First-principles data

With HSE06 ΔSCF on r2SCAN+rVV10 geometries, we obtain for a surface Hf atom (bonded to 6 O, and to F of the adsorbate; 1.1 Å below the adsorbate-free surface's top heavy atom) beside reacted MoF6 (split into F5MoO (with O from the slab, on Hf) and F (on Hf)) on hydroxylated monoclinic HfO2(001), with 7.6 bridging OH per nm² (coverage 0.95 per nm²) (remark: its lab check passed, but had no case like this; its calibration, in a metal, may not carry over; other products may be lower; less sure for a transition metal in a compound) a Hf 4f7/2 core-level binding energy (CLBE, from the surface's pre-adsorption vacuum level, aligned to one measured peak) of 21.41 eV.